Simulation summary

Formula	Space group	Case	Method	Result
Li3AgLu4Se8	P-3m1	-	HSE06	absorption edge at α = 10 μm⁻¹ 3.203 eV; power reflection coefficient at 589 nm 22.26 %; refractive index n (λ = 589 nm) 2.787; imaginary refractive index (589 nm) 0.001; refractive index n (λ = 193 nm) 2.667; imaginary refractive index (193 nm) 1.608
Bi2TeO6	Cmce	at 3 GPa	r2SCAN	absorption edge at α = 10 μm⁻¹ 3.451 eV; power reflection coefficient at 589 nm 17.36 %; refractive index n (λ = 589 nm) 2.429; imaginary refractive index (589 nm) 0.001; refractive index n (λ = 193 nm) 2.510; imaginary refractive index (193 nm) 1.337
chalcopyrite CuBSe2	I-42d	-4.5% biaxial strain in the (001) plane, other dimensions held	SOGGA11	absorption edge at α = 10 μm⁻¹ 2.556 eV; power reflection coefficient at 589 nm 34.57 %; refractive index n (λ = 589 nm) 3.851; imaginary refractive index (589 nm) 0.095; refractive index n (λ = 193 nm) 2.849; imaginary refractive index (193 nm) 1.903
Rb2PbCd2Se4	C2/m	at 6 GPa	M05	absorption edge at α = 10 μm⁻¹ 4.005 eV; power reflection coefficient at 589 nm 18.53 %; refractive index n (λ = 589 nm) 2.512; imaginary refractive index (589 nm) 0.000; refractive index n (λ = 193 nm) 2.375; imaginary refractive index (193 nm) 1.926
Zr4Au4AlGa3	P-43m	+1% uniaxial strain along [001]	PBEsol	absorption edge at α = 10 μm⁻¹ 1.247 eV; power reflection coefficient at 589 nm 53.80 %; refractive index n (λ = 589 nm) 5.174; imaginary refractive index (589 nm) 2.585; refractive index n (λ = 193 nm) 1.515; imaginary refractive index (193 nm) 2.056
Hg3MgS2Se2	Cmm2	-	PBEsol	absorption edge at α = 10 μm⁻¹ 1.841 eV; power reflection coefficient at 589 nm 31.15 %; refractive index n (λ = 589 nm) 3.349; refractive index n (λ = 193 nm) 2.221; imaginary refractive index (193 nm) 1.629
VCoNiSi3	R3m	+2.25% uniaxial strain along [1-100]	r2SCAN	absorption edge at α = 10 μm⁻¹ 1.211 eV; power reflection coefficient at 589 nm 50.94 %; refractive index n (λ = 589 nm) 4.684; imaginary refractive index (589 nm) 2.424; refractive index n (λ = 193 nm) 1.784; imaginary refractive index (193 nm) 2.593
ordered GeTe0.5S1.5	C2	+0.5% uniaxial strain along [010]	HSE06	absorption edge at α = 10 μm⁻¹ 3.208 eV; power reflection coefficient at 589 nm 19.63 %; refractive index n (λ = 589 nm) 2.591; imaginary refractive index (589 nm) 0.000; refractive index n (λ = 193 nm) 2.033; imaginary refractive index (193 nm) 1.763
TaCoSi	F-43m	-	r2SCAN	absorption edge at α = 10 μm⁻¹ 2.080 eV; power reflection coefficient at 589 nm 49.56 %; refractive index n (λ = 589 nm) 5.710; imaginary refractive index (193 nm) 2.635
SbN9	R-3	at 1 GPa	HSE06+D3	absorption edge at α = 10 μm⁻¹ 4.767 eV; power reflection coefficient at 589 nm 12.62 %; refractive index n (λ = 589 nm) 2.102; imaginary refractive index (589 nm) 0.000; refractive index n (λ = 193 nm) 1.825; imaginary refractive index (193 nm) 1.153
Ba3ZnAs2O	P4/mmm	at 0.5 GPa	r2SCAN	absorption edge at α = 10 μm⁻¹ 1.944 eV; power reflection coefficient at 589 nm 23.96 %; refractive index n (λ = 589 nm) 2.799; imaginary refractive index (589 nm) 0.539; refractive index n (λ = 193 nm) 1.524; imaginary refractive index (193 nm) 1.677
ScB3N4	P-43m	P-43m order	SCAN	absorption edge at α = 10 μm⁻¹ 4.054 eV; power reflection coefficient at 589 nm 18.79 %; refractive index n (λ = 589 nm) 2.530; imaginary refractive index (589 nm) 0.000; refractive index n (λ = 193 nm) 2.369; imaginary refractive index (193 nm) 1.172
scheelite-type LuVO4	I41/a	-	HSE06	absorption edge at α = 10 μm⁻¹ 4.645 eV; power reflection coefficient at 589 nm 15.13 %; refractive index n (λ = 589 nm) 2.273; imaginary refractive index (589 nm) 0.000; refractive index n (λ = 193 nm) 2.292; imaginary refractive index (193 nm) 1.098
MgVO3	Cmcm	-2% biaxial strain in the (010) plane	DSH	absorption edge at α = 10 μm⁻¹ 7.520 eV; power reflection coefficient at 589 nm 5.625 %; refractive index n (λ = 589 nm) 1.622; imaginary refractive index (589 nm) 0.000; refractive index n (λ = 193 nm) 1.782; imaginary refractive index (193 nm) 0.000
KTlC2O6	R-3	-	mBJ	absorption edge at α = 10 μm⁻¹ 4.476 eV; power reflection coefficient at 589 nm 5.973 %; refractive index n (λ = 589 nm) 1.647; imaginary refractive index (589 nm) 0.000; refractive index n (λ = 193 nm) 1.610; imaginary refractive index (193 nm) 0.641
La4HfZrO10	Amm2	-	HSE06	absorption edge at α = 10 μm⁻¹ 6.228 eV; power reflection coefficient at 589 nm 9.963 %; refractive index n (λ = 589 nm) 1.922; imaginary refractive index (589 nm) 0.000; refractive index n (λ = 193 nm) 2.663; imaginary refractive index (193 nm) 0.245